First-principles data

Task: estimate the DFT-r2SCAN result for diffusion of interstitial germanium in monoclinic O₂Zr (space group P2₁/c, no. 14) (path: the lowest for long-range travel within one plane, charge +4) (remark: a rival form or path lies close; not checked against measurements).
Answer: migration barrier at a hydrostatic volume change of -1.5% 2.544 eV, migration barrier at a hydrostatic volume change of +1.5% 2.655 eV, migration barrier at -2% biaxial strain in the (001) plane 2.796 eV, migration barrier at +2% biaxial strain in the (001) plane 2.384 eV, migration barrier at -1% strain under uniaxial stress along [100] 2.493 eV and migration barrier at +1% strain under uniaxial stress along [100] 2.714 eV

Task: estimate the PBE0-D3(BJ)/SMD//B3LYP-D4 result for the aqueous cleavage of the Si-Ge bond of Si(OSiH3)2(GeH3)-GeH3 (a cluster model of SiGe under its native oxide) by HF (explicit solvation by 3 further H2O, 1 mol dm⁻³ etchant, by an associative mechanism) (remark: this method missed its lab check).
Answer: Gibbs energy of the reactant complex relative to the separated reactants (25 °C) 29.2 kJ/mol, Gibbs energy of the first transition state relative to the separated reactants (Si-F forms and 2 H transfers, 25 °C) 52.7 kJ/mol, Gibbs energy of the first intermediate relative to the separated reactants (adduct, 25 °C) 49.1 kJ/mol, Gibbs energy of the second transition state relative to the separated reactants (Si-Ge breaks, 25 °C) 68.0 kJ/mol, Gibbs energy of the second intermediate relative to the separated reactants (with the bond broken and a new group on the center, 25 °C) 40.1 kJ/mol and Gibbs energy of the product complex relative to the separated reactants (25 °C) -63.8 kJ/mol